1. rutile SnO2 in P42/mnm, N on O's site, charge +2, spin 1/2, about C1 symmetry, nucleus: Sn with 5 O at 2.02 to 2.06 Å and 1 N at 2.25 Å, 2.25 Å from the atom with the most spin: DD-PBE0 on HSE06 geometries (remark: this charge is never the stable one; the isotropic part lacks core polarization) a_iso(¹¹⁹Sn) 175 MHz, axial hyperfine parameter b(¹¹⁹Sn) in A∥ = a + 2b 5.09 MHz